## the first transition state in the aqueous cleavage of the Si-O bond of Si(OH)3-OPO(OH)2 (a cluster model of phosphosilicate glass) by HO2⁻ (keeping its O-O bond), 3 further explicit waters, etchant at 1 mol/L, associative path; at this point: Si-O forms and 2 H transfers
ωB97M-V/SMD//B3LYP-D4 results
Si-O Wiberg bond order (bond to the leaving group): 0.61
intrinsic atomic orbital charge on the central Si: 1.87 e
intrinsic atomic orbital charge on the leaving O: -0.99 e
Si-O Wiberg bond order (forming bond): 0.41

## fourth transition state in the aqueous cleavage of the Si-O bond of SiF3-OSn(OH)3 (a cluster model of a silicate of Sn) by HF with H3O⁺, 3 further explicit waters, etchant at 1 mol/L, its parts already together, associative path; at this point: Si-O breaks and H transfer
ωB97M-V/SMD//B3LYP-D4 results
Si-O Wiberg bond order (bond to the leaving group): 0.08
intrinsic atomic orbital charge on the central Si: 2.04 e
intrinsic atomic orbital charge on the leaving O: -0.88 e

## second transition state in the aqueous cleavage of the Si-O bond of Si-OH at a corner of the cube Si8O12, whose other corners bear H (a cluster model of SiO2) by water (helped by H3PO4), 3 further explicit waters, etchant at 1 mol/L, associative path; at this point: Si-O breaks
ωB97M-V/SMD//B3LYP-D4 results
Si-O Wiberg bond order (bond to the leaving group): 0.21
intrinsic atomic orbital charge on the central Si: 1.91 e
intrinsic atomic orbital charge on the leaving O: -0.75 e

## second intermediate in the aqueous cleavage of the Si-O bond of Si(OH)2-O in the ring Si(OH)2O(SiH2O)4 (a cluster model of SiO2) by HF with H3PO4, 3 further explicit waters, etchant at 1 mol/L, its parts already together, associative path; at this point: adduct
ωB97M-V/SMD//B3LYP-D4 results
Si-O Wiberg bond order (bond to the leaving group): 0.37
intrinsic atomic orbital charge on the central Si: 1.94 e
intrinsic atomic orbital charge on the leaving O: -0.86 e
Si-F Wiberg bond order (new bond): 0.54